DFT results

We ran HSE06 on orthorhombic AgRbO₂ in Cmcm and found that its calculated E_g is 2.7 eV.

We ran PBEsol on MgSeO4 in Pmn21 and found that its minimum optical phonon frequency ω_min at the Γ point (imaginary modes negative) is 117.0 cm^-1, its average electronic part of the relative permittivity is 3.106, its direction-averaged lattice contribution to the thermal conductivity at 300 K is 4.157 W/(m·K), its directionally averaged lattice thermal conductivity at 300 K without isotope scattering is 4.195 W/(m·K) and its mean long-wavelength refractive index is 1.762.